SnHf4Sr23O32 [Cmmm] / r2SCAN / magnetic moment 0.00 μB per atom